Calculated properties

HSE06 predicts that melilite-type Tm2Be2GeO7 (remark: 4f levels left out) has a calculated band gap of 6.27 eV.
HSE06 gives Sr2Ca2In2N in I41/amd a calculated band gap of 0.00 eV.